First-principles data

crystal  space group  case  theory  remark  result
the gas-phase dissociation RuCl(CO)4 → Ru(CO)4 + Cl  -  -  ωB97M-V//ωB97X-D3(BJ)  not checked against measurements  BDE at 0 K 2.94 eV
amorphous Al3Zr  -  melt-quenched, atoms at rest  r2SCAN + Kubo-Greenwood on PBEsol geometries  this method missed its lab check on glasses; a learned potential made the glass  residual electrical resistivity 165 μΩ·cm
amorphous phase of In-Ga-Zn-O with 2:3:1 cation stoichiometry  -  O vacancy (charge +1; the missing O was bonded to 2 In, 1 Ga and 1 Zn; nearest metals In at 1.9 Å, Zn at 2.2 Å, In at 2.4 Å, Ga at 2.6 Å and Ga at 3.7 Å)  r2SCAN meta-GGA  not checked against measurements; a learned potential made the glass; it may ionize in a larger cell; this form is never the stable one in HSE06  standard deviation σ of the entire In, Ga and H hyperfine pattern in ESR 603.5 mT; standard deviation of the full EPR spectrum due to In, Ga and H hyperfine splittings excluding the largest-contributing nucleus 18.6 mT; participation ratio (PR) of the spin density as a fraction of a roughly 170-atom cell 0.034
the reaction AlHF2* → AlHF* + F* on Al/Ir-terminated IrAl(110)  -  -  RPBE//rev-vdW-DF2  the saddle has no imaginary mode on a rigid slab  E_TS − E(gas-phase reactant) -1.28 eV
AlMo₃  No. 223  native Al interstitial (Alᵢ)  r2SCAN + defect scattering theory  not checked against measurements; a host atom left its site as it relaxed; another form may be the real one  residual resistivity per atomic percent in the dilute limit 52.0 μΩ cm per at.%
O interstitial in amorphous In-Ga-O (In:Ga = 3:1)  -  mean value over the sites  r2SCAN meta-GGA  a learned potential made the glass; not checked against measurements, and a related check on crystals missed; the RPA puts such levels lower in energy  charge-state transition level (0/2-) under the CBM 0.49 eV
Si–Si bond oxidation in SiH₂(OH)-SiH(SiH₃)₂ (Si cluster model) by aqueous HO₂⁻  -  extra explicit H2O: 3, etchant: 1 mol/L, reaction type: multistep oxidation  ωB97M-V/SMD//B3LYP-D4  this method missed its lab check  electronic energy of the pre-reaction complex with respect to the separated reactants -72.2 kJ mol⁻¹; electronic energy of the Si–O bond-forming first transition state with respect to the separated reactants -48.3 kJ mol⁻¹; electronic energy of INT (adduct) relative to infinitely separated reactants -69.4 kJ mol⁻¹; electronic energy of the second transition state relative to the separated reactants (Si-O forms, Si-Si breaks, O-O breaks and H transfer) -56.7 kJ/mol; E_el(product complex) − E_el(separated reactants) -587.3 kJ mol⁻¹
(100) surface of antipolar orthorhombic (Pbca) HfO2  -  long axis a, with water at a chemical potential of -1.0 eV from a free molecule's energy at 0 K, lowest termination found  r2SCAN+rVV10  this method missed its lab check  surface energy 1.13 J/m²